DFT results

[r²SCAN+rVV10] LaCo2GeSi (space group I4mm): formation energy = -0.62 eV/atom
[PBEsol] CsNaZnS2 (space group No. 15): formation energy = -1.06 eV/atom
[MACE-MPA-0 (machine-learned potential)] CeCuOSe (space group No. 129): formation energy = -1.99 eV/atom
[HSE06] KNa5H4F2 (space group No. 65) (remark: doubtful: it includes the strain energy of another functional's geometry): formation energy = -1.05 eV/atom
[RPA@r²SCAN] SnSe (space group No. 156): formation energy = -0.38 eV/atom; vs experiment: SnSe (Pnma): formation enthalpy -88.7 kJ/mol (298.15 K)
[SevenNet-0 (machine-learned potential)] BaSrCa2Sb2O (space group No. 107): formation energy = -1.67 eV/atom
[r2SCAN] In2CS (space group I-42d): formation energy = -0.03 eV/atom
[PBEsol] HfNbV2N4 (space group No. 156): formation energy = -1.32 eV/atom
[rVV10] Sn3S4Te2 (space group No. 164): formation energy = -0.29 eV/atom
[r2SCAN] Cd2Be5Te7 (space group R3m): formation energy = -0.42 eV/atom
[AM05] Ni2CuZn4 (space group No. 139): formation energy = -0.10 eV/atom
[MS-B86bl] CaCo2BP (space group No. 107): formation energy = -0.55 eV/atom
[HSE06] Sr2CuS3 (space group No. 71): formation energy = -1.55 eV/atom
[PBEsol] KTlS5 (space group No. 8): formation energy = -0.38 eV/atom
[r2SCAN] RbMg4P3 (space group No. 123): formation energy = -0.79 eV/atom
[HSE06] HfTaN2 (space group P63/mmc) (remark: doubtful: it includes the strain energy of another functional's geometry): formation energy = -1.37 eV/atom